We ran ωB97M-V//r2SCAN+rVV10 on the reaction O-H* + RuCp2 → O-Ru(C5H5)* + CpH (RuCp2 = bis(cyclopentadienyl)ruthenium) at a full inhibitor layer of trimethoxy(propyl)silane (bound by Si(nPr)(OMe)3 + H* → SiC5H13O2* + CH4O; 2.8 per nm²), less one molecule per cell, on amorphous SiO2 with 4.1 OH per nm² (1.45 nm² cell) (remark: not checked against measurements; one patch of a glass that a learned potential made; the slab has a lower form) and found that its transition-state energy (relative to the separated reactants) is 1.86 eV, its activation barrier (from the adsorbed state) is 2.67 eV, its shift of the transition-state energy by the inhibitor (inhibited less uninhibited surface, each at its best site) is 1.05 eV, its reaction energy (from the separated reactants to the adsorbed products) is 0.95 eV and its reaction energy (from the separated reactants to the separated products) is 1.85 eV. We ran rev-vdW-DF2//r2SCAN+rVV10 on the reaction Mo(PhEt)2 → C16H19Mo* + H* (by C-H scission; Mo(PhEt)2 = bis(ethylbenzene)molybdenum) at a full inhibitor layer of butanal (bound by butanal → C4H7O* + ½ H2; 4.0 per nm²) on clean tungsten (110) surface (surface cell area 1.48 nm²) (remark: not checked against measurements) and found that its transition-state energy (relative to the separated reactants) is 1.58 eV, its activation barrier (from the adsorbed state) is 2.25 eV, its shift of the transition-state energy by the inhibitor (inhibited less uninhibited surface, each at its best site) is 4.83 eV and its reaction energy (from the separated reactants to the adsorbed products) is 0.70 eV. We ran rev-vdW-DF2//r2SCAN+rVV10 on the reaction [CH2O]* + HfCl4 → Cl* + [CH2O]HfCl3* at a full inhibitor layer of trimethoxy(propyl)silane (bound by Si(nPr)(OMe)3 → SiC5H13O2* + CH2O* + ½ H2; 2.0 per nm²) on clean molybdenum (110) surface (surface cell area 1.54 nm²) (remark: not checked against measurements) and found that its transition-state energy (relative to the separated reactants) is 0.48 eV, its activation barrier (from the adsorbed state) is 0.91 eV and its reaction energy (from the separated reactants to the adsorbed products) is -0.65 eV. We ran r2SCAN+rVV10 on the reaction HfCp(NMe2)3 → C11H22HfN3* + H* (by C-H scission; HfCp(NMe2)3 = (cyclopentadienyl)tris(dimethylamido)hafnium) at a full inhibitor layer of iodoethane (bound by EtI → C2H5* + I*; 2.7 per nm²) on clean copper (111) surface (surface cell area 1.48 nm²) (remark: not checked against measurements; an unconfirmed saddle; the inhibitors move aside, over an unknown barrier) and found that its transition-state energy (relative to the separated reactants) is 0.06 eV, its activation barrier (from the adsorbed state) is 0.88 eV and its shift of the transition-state energy by the inhibitor (inhibited less uninhibited surface, each at its best site) is 0.71 eV. When the reaction O-H* + MoO2Cl2 → O-MoO2Cl* + HCl at a full inhibitor layer of acetic acid (bound by AcOH + OH* → C2H3O2* + H2O; 3.4 per nm²) on amorphous WO3 with 4.1 OH per nm² (a model of tungsten's native oxide) (1.46 nm² cell) is calculated with optB88-vdW//r2SCAN+rVV10 (remark: not checked against measurements; an unconfirmed saddle; one patch of a glass that a learned potential made), the transition-state energy (relative to the separated reactants) is 0.54 eV, the activation barrier (from the adsorbed state) is 1.53 eV and the shift of the transition-state energy by the inhibitor (inhibited less uninhibited surface, each at its best site) is 0.81 eV. We ran optB88-vdW//r2SCAN+rVV10 on the reaction Ru(EtCp)* + H2 → RuH(EtCp)* + H* (with that H on an atom that held the fragment) on amorphous TiO2 with 4.1 OH per nm², carrying the product of O-H* + Ru(EtCp)2 → O-Ru(EtCp)* + EtCpH (1.46 nm² cell) (remark: not checked against measurements; one patch of a glass that a learned potential made) and found that its transition-state energy (relative to the separated reactants) is 0.38 eV and its reaction energy (from the separated reactants to the adsorbed products) is -0.54 eV. We ran optB88-vdW//r2SCAN+rVV10 on the reaction O-H* + Hf(NMe2)4 → O-Hf(NMe2)3* + HNMe2 (Hf(NMe2)4 = tetrakis(dimethylamido)hafnium) at a full inhibitor layer of acetylacetone (enol) (bound by Hacac + OH* → C5H7O2* + H2O; 3.6 per nm²), less one molecule per cell, on amorphous Al2O3 with 7.2 OH per 100 Å² of surface (surface cell area 1.11 nm²) (remark: not checked against measurements; an unconfirmed saddle; one patch of a glass that a learned potential made; the slab has a lower form) and found that its transition-state energy (relative to the separated reactants) is 0.35 eV and its activation barrier (from the adsorbed state) is 1.42 eV. We ran r2SCAN+rVV10 on the reaction N-H* + MoCl5 → N-MoCl4* + HCl at a full inhibitor layer of hexafluoroacetylacetone (enol) (bound by Hhfac + NH2* → C5HO2F6* + NH3; 1.7 per nm²), less one molecule per cell, on a-Si3N4 surface bearing 4.3 NH2 groups and 4.3 NH groups per nm² (surface cell area 1.16 nm²) (remark: not checked against measurements; its edge-sharing tetrahedra may be unusually reactive; one patch of a glass that a learned potential made; the slab has a lower form) and found that its transition-state energy (relative to the separated reactants) is -0.10 eV, its activation barrier (from the adsorbed state) is 1.15 eV, its shift of the transition-state energy by the inhibitor (inhibited less uninhibited surface, each at its best site) is 0.89 eV, its reaction energy (from the separated reactants to the adsorbed products) is -0.61 eV and its reaction energy (from the separated reactants to the separated products) is -0.36 eV. We ran rev-vdW-DF2//r2SCAN+rVV10 on the reaction Hf(NMe2)4 → C8H23HfN4* + H* (by C-H scission; Hf(NMe2)4 = tetrakis(dimethylamido)hafnium) at a full inhibitor layer of acetylacetone (enol) (bound by Hacac → C5H7O2* + ½ H2; 2.5 per nm²), less one molecule per cell, on bare Ru(0001) (1.57 nm² cell) (remark: not checked against measurements) and found that its transition-state energy (relative to the separated reactants) is -0.22 eV, its activation barrier (from the adsorbed state) is 0.60 eV, its shift of the transition-state energy by the inhibitor (inhibited less uninhibited surface, each at its best site) is 2.62 eV and its reaction energy (from the separated reactants to the adsorbed products) is -0.75 eV. We ran rev-vdW-DF2//r2SCAN+rVV10 on the reaction [C4H9O]* + Ru(tmm)(CO)3 → [C4H9O]Ru(tmm)(CO)2* + CO (Ru(tmm)(CO)3 = tricarbonyl(trimethylenemethane)ruthenium) at a full inhibitor layer of butanal (bound by butanal + H* → C4H9O*; 3.0 per nm²), less one molecule per cell, on hydroxylated (-111) surface of monoclinic ZrO2, with 4.5 bridging OH groups per nm² (surface cell area 1.33 nm²) (remark: not checked against measurements; an unconfirmed saddle) and found that its transition-state energy (relative to the separated reactants) is 1.18 eV and its activation barrier (from the adsorbed state) is 1.96 eV. We ran rev-vdW-DF2 on r2SCAN+rVV10 geometries on the reaction Si-C + HF → Si-F + H-C of one molecule with one Si-C bond in a-SiOCN (11 at.% H, Si40O40N18C10H14 supercell) (arithmetic mean across 3 typical bonds) (remark: barely checked against measurements; the glass is a bond-switching model; probably about 0.2 eV too low, to judge by coupled cluster on molecules) and found that its transition-state energy (relative to the free gas and the empty glass) is 1.48 eV and its activation barrier (from the molecule's lowest state beside the bond) is 1.41 eV. When the reaction Si-C + H2 → Si-H + H-C of one molecule with one Si-C bond in Si42C10O64 model of amorphous silicon oxycarbide containing 9 at.% carbon and no hydrogen (scissile bond 2.05 Å, one site picked for a low-lying TS, Si reaction center bound to 2 O and 2 C, departing C bound to 4 Si at 100°, 101° and 113° from the scissile bond) is calculated with PBE0-D3(BJ) on r2SCAN+rVV10 geometries (remark: barely checked against measurements; the glass is a bond-switching model; other bonds change too; probably about 0.2 eV too low, to judge by coupled cluster on molecules), the transition-state energy (relative to the free gas and the empty glass) is 1.44 eV and the activation barrier (from the molecule's lowest state beside the bond) is 1.57 eV.